Formula & System & Method & Remark & Result \\
\hline
SiOCH model surface of methylated a-SiO$_2$ (2.8 Si-CH$_3$/nm², 1.4 OH/nm²) & reaction [C4H10O3P]* + Ru(chd)(CO)3 → [C4H10O3P]Ru(chd)(CO)2* + CO (Ru(chd)(CO)3 = tricarbonyl(1,3-cyclohexadiene)ruthenium) at a full inhibitor layer of butylphosphonic acid (bound by BuPO3H2 + OH* → PC4H10O3* + H2O; 0.7 per nm²), in-plane cell area 1.45 nm², pressure of the gas 10 Pa & transition-state theory on rev-vdW-DF2//r2SCAN+rVV10 & not checked against measurements; an unconfirmed saddle; one patch of a glass that a learned potential made; the slab may have a lower form; with estimated vibrations & log10 of the net rate per site in s⁻¹ at 150 °C, ignoring competing reactions -25.6; log10 of the net rate per site in s⁻¹ at 250 °C, ignoring competing reactions -21.2; log10 of the net rate per site in s⁻¹ at 350 °C, ignoring competing reactions -18.2 \\
a-Si$_3$N$_4$ with 4.3 NH$_2$/nm² and 4.3 NH/nm² & reaction N-H* + Hf(NMe2)4 → N-Hf(NMe2)3* + HNMe2 (Hf(NMe2)4 = tetrakis(dimethylamido)hafnium) at a full inhibitor layer of CF3COOH (bound by CF3COOH + NH2* → C2O2F3* + NH3; 3.4 per nm²), in-plane cell area 1.16 nm², pressure of the gas 10 Pa & transition-state theory on HSE06-D3(BJ)//r2SCAN+rVV10 & not checked against measurements; its edge-sharing tetrahedra may be unusually reactive; one patch of a glass that a learned potential made; the slab has a lower form; with estimated vibrations & log10 of the net rate per site in s⁻¹ at 150 °C, ignoring competing reactions -19.5; log10 of the net rate per site in s⁻¹ at 250 °C, ignoring competing reactions -17.0; log10 of the net rate per site in s⁻¹ at 350 °C, ignoring competing reactions -15.3 \\
bare Ru(0001) surface & reaction Ru(EtCp)(NC4H4) → Ru(EtCp)* + NC4H4* (Ru(EtCp)(NC4H4) = (ethylcyclopentadienyl)(pyrrolyl)ruthenium) at a full inhibitor layer of acetic acid (bound by AcOH → C2H3O2* + ½ H2; 7.6 per nm²), less one molecule per cell,, in-plane cell area 1.57 nm², pressure of the gas 10 Pa & transition-state theory on r2SCAN+rVV10 & not checked against measurements; a surface atom is drawn up, over an unknown barrier; an inhibitor lifts off the surface, over an unknown barrier; from a constrained structure, not a true saddle; includes a rearrangement of the surface; the final products' energy is unknown; the inhibitors move aside, over an unknown barrier; with estimated vibrations & log10 of the net rate per site in s⁻¹ at 150 °C, ignoring competing reactions -80.4; log10 of the net rate per site in s⁻¹ at 250 °C, ignoring competing reactions -65.3; log10 of the net rate per site in s⁻¹ at 350 °C, ignoring competing reactions -54.9 \\
amorphous Al$_2$O$_3$ with 7.2×10¹⁴ OH/cm² & reaction O-H* + Ru(EtCp)2 → O-Ru(EtCp)* + EtCpH (Ru(EtCp)2 = bis(ethylcyclopentadienyl)ruthenium) at a full inhibitor layer of aniline (bound by aniline + OH* → C6H6N* + H2O; 4.5 per nm²), less one molecule per cell,, in-plane cell area 1.11 nm², pressure of the gas 10 Pa & transition-state theory on HSE06-D3(BJ)//r2SCAN+rVV10 & not checked against measurements; a surface atom is drawn up, over an unknown barrier; crowded by its periodic images; from a constrained structure, not a true saddle; one patch of a glass that a learned potential made; the final products' energy is unknown; the slab has a lower form; with estimated vibrations & log10 of the net rate per site in s⁻¹ at 150 °C, ignoring competing reactions -53.8; log10 of the net rate per site in s⁻¹ at 250 °C, ignoring competing reactions -44.0; log10 of the net rate per site in s⁻¹ at 350 °C, ignoring competing reactions -37.3 \\
TiN(100) (clean surface) & reaction [C5H4N]* + MoF6 → F* + [C5H4N]MoF5* at a full inhibitor layer of pyridine (bound by pyridine → C5H4N* + ½ H2; 4.5 per nm²), in-plane cell area 1.78 nm², pressure of the gas 10 Pa & transition-state theory on rev-vdW-DF2//r2SCAN+rVV10 & not checked against measurements; each molecule is taken to wait as the bound ion; from a constrained structure, not a true saddle; in the adsorbed product the ligand only bridges to the surface; its electronic state is in doubt; the adsorbed precursor is ionized, so this holds only at about one per cell; the product can fall back, so it assumes a further step that takes 1 s; the top may be a constrained point on the way into the layer; with estimated vibrations & log10 of the net rate per site in s⁻¹ at 250 °C, ignoring competing reactions -15.1; log10 of the net rate per site in s⁻¹ at 400 °C, ignoring competing reactions -10.0; log10 of the net rate per site in s⁻¹ at 550 °C, ignoring competing reactions -9.0 \\
amorphous HfO2 with 6.7 OH per nm² & reaction O-H* + HfCp(NMe2)3 → O-Hf(C5H5)(NMe2)2* + HNMe2 (HfCp(NMe2)3 = (cyclopentadienyl)tris(dimethylamido)hafnium) at a full inhibitor layer of butylamine (bound by BuNH2 + OH* → C4H10N* + H2O; 4.2 per nm²), 1.19 nm² cell, gas at 10 Pa & transition-state theory on rev-vdW-DF2//r2SCAN+rVV10 & not checked against measurements; a higher saddle may lie on the way; a spectator ligand has slipped on or left its metal; a surface atom is drawn up, over an unknown barrier; from a constrained structure, not a true saddle; one patch of a glass that a learned potential made; the separated products may be too high; the true top may be higher; with estimated vibrations & log10 of the net rate per site in s⁻¹ at 150 °C, ignoring competing reactions -37.7; log10 of the net rate per site in s⁻¹ at 250 °C, ignoring competing reactions -31.9; log10 of the net rate per site in s⁻¹ at 350 °C, ignoring competing reactions -27.9 \\
bare Cu(111) surface & reaction SiH3(NiPr2) → C6H16NSi* + H* (by C-H scission; SiH3(NiPr2) = (diisopropylamino)silane) at a full inhibitor layer of aniline (bound by aniline → C6H6N* + ½ H2; 5.4 per nm²), in-plane cell area 1.48 nm², pressure of the gas 10 Pa & transition-state theory on r2SCAN+rVV10 & not checked against measurements; a surface atom is drawn up, over an unknown barrier; from a constrained structure, not a true saddle; the final products' energy is unknown; with estimated vibrations & log10 of the net rate per site in s⁻¹ at 150 °C, ignoring competing reactions -38.4; log10 of the net rate per site in s⁻¹ at 250 °C, ignoring competing reactions -31.3; log10 of the net rate per site in s⁻¹ at 350 °C, ignoring competing reactions -26.5 \\
bare W(110) surface & reaction HfCp(NMe2)3 → C11H22HfN3* + H* (by C-H scission; HfCp(NMe2)3 = (cyclopentadienyl)tris(dimethylamido)hafnium) at a full inhibitor layer of bis(dimethylamino)dimethylsilane (bound by SiMe2(NMe2)2 → SiC4H12N* + C2H6N*; 1.3 per nm²), less one molecule per cell,, in-plane cell area 1.48 nm², pressure of the gas 10 Pa & transition-state theory on rev-vdW-DF2//r2SCAN+rVV10 & not checked against measurements; an unconfirmed saddle; assumes that the H is carried off; with estimated vibrations & log10 of the net rate per site in s⁻¹ at 150 °C, ignoring competing reactions 4.1; log10 of the net rate per site in s⁻¹ at 250 °C, ignoring competing reactions 4.1; log10 of the net rate per site in s⁻¹ at 350 °C, ignoring competing reactions 3.9 \\